DFT results

HSE run on Y2SeBr2 [No. 166] finished: theoretical band gap = 0.00 eV
r²SCAN run on Zr2Ir2Sn [P4/mbm] finished: Fermi-level DOS projected onto Zr 4d orbitals (per eV per Zr atom) = 0.23, Fermi-level DOS projected onto Ir 5d orbitals (per eV per Ir atom) = 0.14, Fermi-level DOS projected onto Sn 5s orbitals (per eV per Sn atom) = 0.031, Fermi-level DOS projected onto Sn 5p orbitals (per eV per Sn atom) = 0.14
r2SCAN+rVV10 run on C36H30As2N2O4Pd [P-1] finished: atomic volume = 10.3 Å³/atom
r2SCAN+U run on Cs4CeF7 [No. 12] finished: mean Bader charge on cesium atoms = 0.90 e, mean Bader charge on cerium atoms = 2.29 e, mean Bader charge on fluorine atoms = -0.84 e